Calculated properties

* CuAu-I ordered InGaAs2: DFT-r2SCAN ΘD (elastic) 291.6 K
* In4Cl3Br (P4/mmm), at p = 3 GPa: optB88-vdW (remark: doubtful) electron effective mass m* 0.15 m₀
* CrOF, 2D slab: DFT-PBEsol electron effective mass m* 0.64 m₀
* ZrSiC2 (P3m1): rev-vdW-DF2 (remark: doubtful: the gap is so narrow that the bands may be inverted) electron effective mass m* 0.57 m₀
* Zn2SeS (P-4m2), +2% biaxial strain in the (001) plane: DFT-PBE cell volume per atom 22.0 Å³ per atom
* ReSeTe (P-6m2): optB88-vdW ΔHf 0.11 eV/atom
* HfMo2N3 (P-6m2): DFT-PBE ΔHf -0.86 eV/atom
* Mg2Co3Ni3C2 (Pmmm): DFT-PBEsol near-Fermi-level density of states (DOS, window half-width ≈ 0.2 eV) 0.549 states/eV per atom
* AlVO4 (I-4m2), +1% biaxial strain in (100), no Poisson relaxation: PBE0 computed band-gap energy 2.39 eV
* Ca2HfZrO6 (Fm-3m): DFT-r2SCAN computed minimum direct band gap 4.083 eV
* ZnCd5Se5Te (Cm): PET-MAD-S 1.6 (machine-learned potential) B0 47 GPa
* ZnHgSSe (P3m1), at 1.5 GPa: Stillinger-Weber (force field) cell volume per atom 23.5 Å³ per atom
* SnSi3O8 (Immm): MS2 harmonic mean of the directional hole effective masses 1.411 m₀
* Pd4GeSi (Pmmn): DFT-PBE near-Fermi-level density of states (DOS, window half-width ≈ 0.4 eV) 0.469 states/eV per atom
* Cr4AlSnC2 (P-6m2): DFT-PBEsol net magnetic moment μ 0.12 μ_B/atom
* Pb4Ga (I4/mmm): DFT-PBE cell volume per atom 29.4 Å³ per atom